First-principles data

| compound | space group | method | remark | result |
|---|---|---|---|---|
| Bi2InS4Cl | C2/m | mBEEF | doubtful: it includes the strain energy of another functional's geometry | formation energy -0.6 eV/atom |
| L12 NiAu3 | Pm-3m | revTPSS | doubtful | mean Fermi velocity 4.692 10⁵ m/s |
| SrNi2Ga3 | P6/mmm | PBEsol | - | formation energy -0.4 eV/atom |
| RbCdBiBr3Cl3 | P1 | r2SCAN | - | volume 36 Å³/atom |